Computed values

compound, symmetry, case, method, remark, result
reaction IrCp(CO)2* → Ir(cyclo[CCHCHCHCH])(CO)2* + H* on Ir(100), -, -, harmonic transition-state theory on r²SCAN+rVV10//rev-vdW-DF2, the same calculation in rev-vdW-DF2 missed its lab check on barriers; it probably has a faster way to split, log10 of the reaction probability per incident gas molecule at 300 °C 0.0
the reaction CHC* → C2* + H* on Sc/Si-terminated ScSi(010) (axes c < a < b), -, -, r²SCAN+rVV10//rev-vdW-DF2, the same calculation in rev-vdW-DF2 missed its lab check, "ETS − EIS, with the adsorbed reactant as initial state 0.86 eV"
XeF2 adsorbed on bare hexagonal La2O3(0001), -, "adsorbed without dissociation, 0.83/nm²", r²SCAN+rVV10, "at best metastable, as a reacted form is lower in r2SCAN+rVV10", surface distortion energy 0.03 eV; E_def(adsorbate) 0.02 eV; interaction energy of the deformed adsorbate and surface -0.62 eV; dispersion component of the adsorption energy from the nonlocal correlation functional -0.21 eV; change in vibrational zero-point energy (ZPE) due to adsorption 0.01 eV; highest harmonic vibrational frequency of the adsorbate 532 cm-1
antipolar orthorhombic (Pbca) Hf0.5Zr0.5O2 with La on 12.5% of the cation sites and compensating vacancies on 3.12% of the O sites, -, "clamped to the polar phase's (001) plane at -2% biaxial strain, in its own lowest orientation, one quasi-random Hf14Zr14La4O62 cell", GGA-PBEsol, not checked against measurements, shortest pseudocubic lattice parameter 5.004 angstrom; bpc (apc ≤ bpc ≤ cpc) 5.173 angstrom; longest pseudocubic lattice constant 5.303 angstrom
diamond cubic Si, Fd-3m, "Sn on Si's site next to interstitial N, net spin 0 μB at charge +1 and 1 μB at charge 0", r²SCAN, such energies were too low in their lab check, vertical emission energy for radiative capture of an electron by the defect in charge state +1 0.32 eV; vertical absorption energy for exciting an electron from the defect at charge 0 to the conduction band 0.50 eV; vertical emission energy for radiative capture of a hole by the defect in charge state 0 0.27 eV; optical ionization energy (vertical) for hole detrapping from charge +1 0.45 eV
trigonal ditungsten carbide, P-31m, "Pt_{C}, most favorable crystallographically distinct site", r²SCAN, -, q_Bader(Pt) -1.25 e; atomic magnetic moment of platinum 0 μ_B; relaxation volume 15.0 Å^3; shortest platinum-tungsten distance 2.38 angstrom
O vacancy near the interface of SiO2 on relaxed Si0.25Ge0.75(001), -, "0.1 Å into the Si0.25Ge0.75 from interface 1, total charge 0, reaction: Si-Si + HF → Si-F + H-Si", r²SCAN+rVV10, one path at one site in one model; an end point may not be fully relaxed; the path dips below its start; the path dips below its end; not checked against measurements, "energy difference between final and initial states, E_f − Ei 0.01 eV"
amorphous In-Ga oxide (In:Ga = 1:1), -, "Ga atom (neighbours O at 1.95, 1.95, 1.97 and 1.97 Å; H at 1.55 Å; nearest metal In at 2.82 Å; 1.55 Å from the defect) at interstitial H (charge -1; as H on metal; nearest metals Ga at 1.5 Å, In at 2.0 Å, In at 2.8 Å, Ga at 3.1 Å and In at 3.5 Å)", r²SCAN ΔSCF, "not checked against measurements; a learned potential made the glass; usually not the lowest form at this charge; without the cell's charged background, about 0.2 eV higher per unit of positive charge", Ga 2p core-level binding energy shift relative to the Ga average in the defect-free film -0.26 eV